Simulation summary

Heusler Co2MnGe; DFT (r2SCAN); total magnetic moment per atom: 1.26 Bohr magnetons per atom [measured: saturation moment per atom 1.27 μB (magnetisation measurement)]
VNbO4 (P2_1), spins alternating (001) planes; AM05 (remark: doubtful); total magnetic moment per atom: 0.00 Bohr magnetons per atom
Na2CoS2O6 (C2/m); DFT (r2SCAN); total magnetic moment per atom: 0.00 Bohr magnetons per atom
Fe4CoNi3 (P4mm), +1.2% biaxial strain in the (100) plane; revPBE; total magnetic moment per atom: 1.72 Bohr magnetons per atom